{"formula": "cubic zinc hexafluorotitanate (ZnTiF6)", "sg": "Fm-3m", "case": "+1.5% biaxial strain in the (001) plane", "xc": "DFT-HSE06", "calculated smallest direct gap [eV]": 6.666}
{"formula": "monoclinic Sr2SnPbO6", "sg": "Cm", "xc": "DFT-r2SCAN", "formation energy [eV/atom]": -2.11}